* gas-phase dissociative ionization e⁻ + nPrOH → CH3CH2CH2O + H⁺ + 2 e⁻, parent molecule: 1-propanol: PBE0-D3(BJ)//ωB97X-D3(BJ) thermochemical threshold energy at 0 K 17.81 eV
* the gas-phase dissociative ionization e⁻ + CH2F → CH2⁺ + F + 2 e⁻: PBE0-D3(BJ)//ωB97X-D3(BJ) (remark: not checked against measurements) thermochemical threshold energy at 0 K 15.60 eV
* the gas-phase dissociative electron attachment e⁻ + TiCp(NH2)2 → TiCp(NH2) + NH2⁻: ωB97M-V//ωB97X-D3(BJ) (remark: not checked against measurements) thermochemical threshold energy at 0 K 3.19 eV
* I-loss channel forming ZnF⁻ in DEA to gaseous ZnFI: r2SCAN-D4//ωB97X-D3(BJ) (remark: not checked against measurements) thermochemical threshold energy at 0 K 1.35 eV
* AlCl⁻ + PH₃ channel of dissociative attachment to AlCl(PH₃) in the gas phase: PBE0-D3(BJ)//ωB97X-D3(BJ) (remark: not checked against measurements) thermochemical threshold energy at 0 K -0.10 eV
* the gas-phase ion-pair formation e⁻ + CHF2OCH3 → CHF2⁻ + OCH3⁺ (rearranged) + e⁻, parent molecule: difluoromethyl methyl ether: PBE0-D3(BJ)//ωB97X-D3(BJ) (remark: not checked against measurements) thermochemical threshold energy at 0 K 10.96 eV
* gas-phase dissociative ionization e⁻ + Te(NHMe)2 → Te(NHMe)⁺ + NHMe + 2 e⁻: CCSD(T)//ωB97X-D3(BJ) (remark: not checked against measurements; a ground state's spin is unsure) thermochemical threshold energy at 0 K 9.76 eV
* gas-phase dissociative ionization e⁻ + BH3(NCMe) → BH3⁺ + MeCN + 2 e⁻, NCMe: acetonitrile: B2GP-PLYP-D3(BJ)//ωB97X-D3(BJ) (remark: not checked against measurements) thermochemical threshold energy at 0 K 12.66 eV
* the gas-phase dissociative ionization e⁻ + Rh(EtCp)(CO)2 → Rh(EtCp)(CO)⁺ + CO + 2 e⁻: PBE0-D3(BJ)//ωB97X-D3(BJ) (remark: not checked against measurements) thermochemical threshold energy at 0 K 8.96 eV
* the gas-phase dissociative electron attachment e⁻ + MoO2Cl(NEtMe) → MoO2(NEtMe) + Cl⁻: PBE0-D3(BJ)//ωB97X-D3(BJ) (remark: not checked against measurements) thermochemical threshold energy at 0 K 0.81 eV
* gas-phase NH₂⁺ formation via e⁻ + IrF₃(NH₂) → IrF₃ + NH₂⁺ + 2e⁻: PBE0-D3(BJ)//ωB97X-D3(BJ) (remark: not checked against measurements) thermochemical threshold energy at 0 K 14.28 eV
* process CF₃Br(g) + e⁻ → CF₂Br(g) + F⁺(g) + 2e⁻: CCSD(T)//ωB97X-D3(BJ) thermochemical threshold energy at 0 K 22.52 eV